{"formula": "Nb₂W₅", "sg": "#166", "case": "(0001) surface plane, 6.4 Å thick film", "xc": "hybrid DFT (HSE06)", "remark": "doubtful: it includes the strain energy of another functional's geometry", "surface energy [J/m2]": 3.97}